Cu diffusion along the coherent interface of Al(111) with Ti-terminated TiN(111) (matched at 1:1 surface cells, rotated by 0°, TiN strained by -5.6% and -5.6%) was studied in DFT-PBEsol (remark: the same calculation in r2SCAN missed its lab check; an idealized interface), where its Em of the substitutional Cu–Al vacancy pair along [-101] equals 0.48 eV and its Em of the substitutional Cu–Al vacancy pair along [1-21] equals 0.48 eV.